First-principles data

formula	symmetry	system	method	remark	⁷⁵As NQCC [MHz]	∫(ρ↑ − ρ↓) dV over the atom's Voronoi cell [electrons]
zinc-blende gallium monoarsenide	#216	(V$_{Ga}$–V$_{As}$) defect complex, charge -1, spin 1/2, about Cs symmetry, nucleus: As with 4 Ga at 2.45 to 2.46 Å, 6.22 Å from the atom with the most spin	DD-PBE0 on HSE06 geometries	this charge is never the stable one	-3.80	0.015